DFT results

When 2H-AlP is calculated with GFN1-xTB (tight binding), the V/N is 21.5 Å³/atom.